First-principles data

At the v2-sregTM level, Zn8Mg3Ca in No. 8 shows a density of states within about 0.4 eV of the Fermi energy of 0.304 states/eV per atom. According to Stillinger-Weber (force field), ordered Hg0.25Zn0.25Cd0.5S in No. 38 has a compression modulus of 66 GPa. According to HSE06, Mo8V3(100) surface in No. 12 (9.4 Å film) has a workfunction of 4.3 eV. According to PBEsol, AlIn2As3(110) surface in No. 20 (11.3 Å film) has a γ_surf of 0.8 J m-2. According to optB86b-vdW, GaPtV in No. 107 has a density of states within about 0.2 eV of the Fermi energy of 0.834 states/eV per atom and an avg. Fermi velocity v_F of 2.319 10⁵ m/s. According to r2SCAN, Cu2RbFrTe2 in No. 8 has a calculated smallest direct gap of 0.754 eV. According to HSE06, Pt substituting for Rh (next to 12 Ir) in Ir7Rh3 in P-1 (1 in 9) has an energy of substitution of 0.4 eV. According to HSEsol, neutral Fe on the Au site (Fe_{Au}) in AuFe2Hf5 in No. 140 (32-atom cell) has a density of states within about 0.4 eV of the Fermi energy of 0.668 states/eV per atom. According to r2SCAN, O-site S (S_{O}) (site 8 of 9) in wollastonite-type calcium metagermanate (1 in 18) has an energy of substitution of 3.1 eV. According to LDA, MnFe2Co2 in P3m1 has a density of states within about 0.4 eV of the Fermi energy of 1.437 states/eV per atom, a spin polarisation in the vicinity of the Fermi level of 3.50 % and a maximum local spin moment of 1.180 μ_B. At the PBEsol level, Sn2Pb5TlS4Se4 in No. 1 (close pair) shows an energy of the pair relative to the two isolated defects of -0.012 eV. At the r2SCAN level, an In substitutional (In_{Ag}) in silver (Ag) in No. 225 (1 in 27) shows an energy of substitution of -0.2 eV. According to MACE-MPA-0 (machine-learned potential), IrCuK2H6 in No. 164 has a compression modulus of 26 GPa. At the PET-OMat-S (machine-learned potential) level, Ti-site Mo (Mo_{Ti}) (8-fold site) in Co5Ti3 in No. 65 (1 in 12) shows an energy of substitution of 1.3 eV. According to HSE06, Ga-site In (In_{Ga}) in a sheet of GaBNP (1 in 8) has an E_vac − E_VBM of 5.9 eV. According to HSE06, Pt-site Sc (Sc_{Pt}) in 1T-platinum disulfide in No. 164 (1 in 9) has a calculated widest band gap in the vicinity of the Fermi level of 1.223 eV and a calculated HOMO-LUMO energy gap ΔE_HL of 0.000 eV. When undoped PtS2 (P-3m1) is measured, the band gap is 0.95 eV (layer-type structure).